Simulation summary

H-terminated Si(100)-(2×1) with one H per dimer atom, reaction Si-H* + MoCl5 → Si-MoCl4* + HCl (ligand exchange on a hydrogen-ended surface), 1.18 nm² simulation cell | transition-state theory on HSE06-D3(BJ)//r²SCAN+rVV10 (remark: not checked against measurements) | log10 of the reaction rate per free site in s⁻¹ from the gas at 1 Torr and 100 °C: 4.5 | log10 of the reaction rate per free site in s⁻¹ from the gas at 1 Torr and 200 °C: 3.6 | log10 of the reaction rate per free site in s⁻¹ from the gas at 1 Torr and 300 °C: 3.0 | log10 of the reaction rate per free site in s⁻¹ from the gas at 1 Torr and 400 °C: 2.7 | log10 k (s⁻¹) for barrier crossing from the adsorbed state, 100 °C: 4.9 | log10 k (s⁻¹) for barrier crossing from the adsorbed state, 200 °C: 6.6
clean 2×1-reconstructed Si(001) with two top layers of Ge, reaction PH3(g) → PH2* + H* (dissociative adsorption) at the two atoms of one dimer (bare Ge and bare Ge), 2.36 nm² simulation cell | transition-state theory on RPBE//r²SCAN+rVV10 (remark: r2SCAN+rVV10 missed its lab check on barriers) | log10 of the reaction rate per free site in s⁻¹ from the gas at 1 Torr and 400 °C: -2.2 | log10 of the reaction rate per free site in s⁻¹ from the gas at 1 Torr and 600 °C: -1.1 | log10 of the reaction rate per free site in s⁻¹ from the gas at 1 Torr and 800 °C: -0.4 | log10 of the reaction rate per free site in s⁻¹ from the gas at 1 Torr and 1000 °C: 0.1 | log10 k (s⁻¹) for barrier crossing from the adsorbed state, 400 °C: 5.8 | log10 k (s⁻¹) for barrier crossing from the adsorbed state, 600 °C: 7.3
amorphous SiO2 with 4.1 F per nm², etch step (*O)2SiF2 + CF2(g) → (*O)SiF2-CF2-*O (CF2 inserting into the Si-O back bond), at a site with one Si that starts bonded to F at 1.56, F at 1.58, O at 1.60 and O at 1.61 Å, whose 1.61 Å bond breaks, 1.45 nm² cell | transition-state theory on rev-vdW-DF2//r²SCAN+rVV10 (remark: r2SCAN+rVV10 missed its lab check on barriers; one patch of a glass that a learned potential made; one site of one small amorphous model; the surface is metastable, as it has a lower form) | log10 of the reaction rate per free site in s⁻¹ from the gas phase at 1 Torr and 25 °C: -4.7 | log10 of the reaction rate per free site in s⁻¹ from the gas phase at 1 Torr and 250 °C: -2.3 | log10 of the reaction rate per free site in s⁻¹ from the gas phase at 1 Torr and 600 °C: -0.9 | log₁₀ of the surface reaction rate constant k (s⁻¹) from the adsorbed state at 25 °C: 2.9 | log₁₀ of the surface reaction rate constant k (s⁻¹) from the adsorbed state at 250 °C: 6.4
clean Ge(111)-2×2 with adatoms, reaction SiH4(g) → SiH3* + H* (dissociative adsorption; SiH3 goes to the Ge rest atom and H to the Ge adatom) at an adatom and the nearest rest atom (bare Ge and bare Ge), 1.66 nm² cell | transition-state theory on HSE06-D3(BJ)//r²SCAN+rVV10 (remark: r2SCAN+rVV10 missed its lab check on barriers) | log10 of the reaction rate per free site in s⁻¹ from the gas at 1 Torr and 300 °C: -1.8 | log10 of the reaction rate per free site in s⁻¹ from the gas at 1 Torr and 400 °C: -1.2 | log10 of the reaction rate per free site in s⁻¹ from the gas at 1 Torr and 500 °C: -0.7 | log10 k (s⁻¹) for barrier crossing from the adsorbed state, 300 °C: 3.5 | log10 k (s⁻¹) for barrier crossing from the adsorbed state, 400 °C: 4.5 | log10 k (s⁻¹) for barrier crossing from the adsorbed state, 500 °C: 5.2